According to r²SCAN+rVV10, CuFeSe2 (P1) has a magnetization M of 0.00 μB per atom. According to r²SCAN+rVV10, BiScIrO₆ (P6̄c2, no. 188) has a theoretical density of 7.60 g/cm³, a decomposition energy ΔEd (compound minus competing phases) of 84 meV atom⁻¹ and an E_coh of 5.24 eV atom⁻¹. According to r²SCAN+U, SrY₂NiO₅ (P2₁2₁2₁, no. 19) has an atomic volume of 13.8 Å^3/atom. According to DFT (r2SCAN), BePN₂ (Aea2, no. 41) has a theoretical density of 3.10 g/cm³, a decomposition energy ΔEd (compound minus competing phases) of 168 meV atom⁻¹ and an E_coh of 5.02 eV atom⁻¹. According to r²SCAN+rVV10, ZnRuF₇ (Cmmm, no. 65) (remark: the magnetic order is undecided) has a maximum local magnetic moment of 0.87 μB, a magnetization of 0.16 T, an absolute DOS spin polarization at EF of 54 % and an energy of the lowest non-ferromagnetic order relative to the ferromagnetic state of 1 meV per magnetic atom. According to PBEsol+DMFT at 600 K with a fixed double counting, LuCoC (P2₁/c, no. 14) has a minimum of the magnetic-ion character at the VBM and at the CBM (DMFT, 0 if gapless or if the gap is set by a wide band) of 0.00 %. At the r²SCAN+rVV10 level, La₂PdAg₂Bi₄ (P4/nmm, no. 129) shows a theoretical density of 10.04 g/cm³, a decomposition energy ΔEd (compound minus competing phases) of 20 meV atom⁻¹, an E_coh of 3.93 eV atom⁻¹ and a DOS at EF of 0.46 per eV per atom. According to r²SCAN+rVV10, Sn₂BiF (R3̄m, no. 166) has a magnetization M of 0.00 μB per atom. At the r²SCAN+U+rVV10 level, Bi₂CuCoO₆ (Cm, no. 8) shows a calculated minimum direct band gap of 0.94 eV. At the r²SCAN+DMFT at 600 K with a fixed double counting, paramagnetic level, NiPd5Hg4 (P4/m) shows a paramagnetic DMFT band gap of 0.0 eV, a largest instantaneous local magnetic moment along one axis from DMFT of 0.96 μB and a largest screened local moment along one axis from paramagnetic DMFT of 0.45 μB. At the DFT (r2SCAN) level, a GdCo(0001) slab (R3̄m, no. 166) shows a vacuum work function of 3.32 eV. According to r²SCAN+U, MnFe2F9 (C2/c) has a theoretical density of 3.16 g/cm³ and a decomposition energy ΔEd (compound minus competing phases) of 24 meV atom⁻¹. According to DFT (r2SCAN), Zn₃InGaN₄ (P6₃cm, no. 185) has an atomic volume of 12.4 Å^3/atom. At the DFT (r2SCAN) level, ScB (P3m1, no. 156) shows an atomic volume of 14.2 Å^3/atom. According to r²SCAN+rVV10, ZnB₄Sb₃ (P1, no. 1) has an atomic volume of 18.0 Å^3/atom. At the DFT (r2SCAN) level, hexagonal RhB shows a G of 114 GPa and a Young's modulus E of 304 GPa. According to r²SCAN+rVV10, MgZnS₂ (I4̄2d, no. 122) has a heat of formation of -1.29 eV atom⁻¹. According to diffusion Monte Carlo on cohesion (with LDA's fixed nodes, against r²SCAN), MgSiO₃ perovskite has a change in cohesive energy on going from DFT to diffusion QMC of -0.01 eV atom⁻¹. At the r²SCAN+rVV10 level, Tl2TeO6 (P321) (gap: HSE06, wavelength: 589, thickness: 500) shows a calculated Kane energy at the minimum direct band gap of 0.00 eV. At the r²SCAN+rVV10 level, Sc₃TiMnP₅ (P6₃mc, no. 186) shows a heat of formation of -1.35 eV atom⁻¹. At the DFT (r2SCAN) level, Fe5CoP3 (Amm2) shows a maximum local magnetic moment of 2.43 μB, a magnetization of 1.01 T, an absolute DOS spin polarization at EF of 45 % and an energy of the lowest non-ferromagnetic order relative to the ferromagnetic state of 43 meV per magnetic atom. At the r²SCAN+rVV10 level, the (22-1) surface of Tl2Sn2S3 (C2/c) shows an E_surf of 0.34 J m-2. According to r²SCAN+rVV10, V₃AlBi (P2₁/m, no. 11) has a maximum local magnetic moment of 1.95 μB, a magnetization of 0.00 T and an absolute DOS spin polarization at EF of 0.00 %. At the DFT (r2SCAN) level, Li₂Co (R3̄m, no. 166) shows a calculated bandgap of 0.00 eV.